Simulation summary

transition-state theory on r²SCAN+rVV10 (no better than guessing on published processes) gives the initial uptake of (benzene)(1,3-cyclohexadiene)ruthenium after the inhibitor aniline (100 Pa; a full layer wherever it stays) on bare TiN(100) versus amorphous SiO2 with 4.1 OH per nm² (precursor at 10 Pa) (remark: this method missed its lab check on sticking probabilities; first steps on ideal surfaces, not a film's selectivity; one patch of a glass that a learned potential made; the limits are for a further step that takes 1 s or no time; the slab has a lower form; this approach missed its lab check on selectivity; uptake on SiO2 may be too low; uptake on TiN(100) may be too low) a lower bound on log₁₀(r_TiN(100)/r_SiO2) at 150 °C of -63.3, a lower bound on log₁₀(r_TiN(100)/r_SiO2) at 250 °C of -51.1, a lower bound on log₁₀(r_TiN(100)/r_SiO2) at 350 °C of -42.8, an upper estimate of the log10 relative uptake rate, TiN (100) versus SiO2, at 150 °C of -60.6, an upper estimate of the log10 relative uptake rate, TiN (100) versus SiO2, at 250 °C of -46.3 and an upper estimate of the log10 relative uptake rate, TiN (100) versus SiO2, at 350 °C of -36.6.